Computed values

When SnHgLi2 (space group Fm-3m, cubic) is calculated with r2SCAN meta-GGA, the volume is 18.6 Å³ per atom.

When NbY2NaO6 (space group R3, rhombohedral) is calculated with r²SCANh, the volume is 13.4 Å³ per atom.

When CuAgBr4 (space group C2/c, monoclinic) is calculated with rev-vdW-DF2, the volume is 25.6 Å³ per atom.

We ran r²SCAN+rVV10 on GeSbI2 (space group P-3m1) and found that its volume is 35.4 Å³ per atom.